DFT results

We ran r²SCAN+rVV10 on the potassium technetium chloride KTcCl6 (space group I-4, #82) and found that its ρ is 2.70 g/cc, its energy above the convex hull of competing phases is 56 meV/atom and its cohesive energy per atom is 3.19 eV atom⁻¹.